1. Cs3RbTeHI (#107): PET-MAD-S 1.6+D3(BJ) (machine-learned potential) θ_D from the mean sound velocity 119.1 K
2. AlRhF6 (#148): r²SCAN volume per atom 11.1 Å³/atom
3. In4AlAsN2Sb2 (Cm): r²SCAN avg. distance from As to its 4 NNs 2.578 angstrom, avg. distance from N to its 4 NNs 2.202 angstrom
4. Ag2Al (#63): r²SCAN D(E) averaged from about 0.4 eV below to about 0.4 eV above E_F 0.258 states/eV per atom
5. Pt (P63/mmc): LDA+SOC D(E) averaged from about 0.2 eV below to about 0.2 eV above E_F 1.581 states/eV per atom, average Fermi velocity 3.188 10⁵ m/s
6. CdI2-type VI2 (P-3m1), -3% uniaxial strain along [1-100]: DFT-LDA maximum local spin moment 2.663 μB, strain-induced change in total energy 5.077 meV atom⁻¹, applied uniaxial stress (σ > 0 for tension) -1.792 GPa
7. HZnOF (#62), under +1.5% shear between [100] and [010]: LAK calculated direct gap E_g,dir 3.332 eV
8. PtCu3Ag2 (#164): GGA-PBEsol volume per atom 13.9 Å³/atom